First-principles data

compound, space group, case, theory, formation energy per atom [eV per atom]
ZrSCl, Pmmn, -, r²SCAN, -1.96
Sc3Hf2Ga3, P6_3/mcm, nonmagnetic calculation, r²SCAN, -0.54
NaNi2ScO6, P2_1/m, -, PBE, -1.47
EuNi5P3, Cmcm, -, PBE, -0.78
LiRhS2, R-3m, -, r²SCAN, -0.92
Cs2AgPtCl6, P4/mmm, -, r²SCAN+rVV10, -1.44
CaNb2O4, Pnnm, -, r²SCAN, -2.87
MnAlO3, Pna2_1, -, r²SCAN, -2.64
Ta3AlC2, P63/mmc, -, r²SCAN, -0.65
AgCuFe2Te4, Pm, -, r²SCAN, -0.07
Rb2CoVCl6, Pnnm, -, r²SCAN, -1.79
Zr2RuIr2Sn2, P-4m2, -, PBE, -0.64
CoRhGe, Pnma, nonmagnetic calculation, r²SCAN, -0.15
CoAsS, P2_1/c, -, PBE, -0.45
CuZn2AlSe4, I-42m, -, r²SCANh, -0.86
Cu2ZnO4, I4_1/amd, nonmagnetic calculation, r²SCAN, -0.90
ZrBr, P-6m2, -, r²SCAN+rVV10, -1.08
NbRh2Zn, I4/mmm, -, r²SCAN, -0.59
RbCr2F6, P2_1/c, -, r²SCAN+U, -2.99
Nowotny–Juza LiCdP, -, -, r²SCAN+rVV10, -0.56
Sr4Fe2O7, C2/m, -, r²SCAN, -2.56
InCr5S8, C2/m, -, r²SCAN, -0.98
BaCu2Se2, I4/mmm, -, optB86b-vdW, -0.91
CrSiO3(OH), Pm, -, r²SCAN+U, -2.31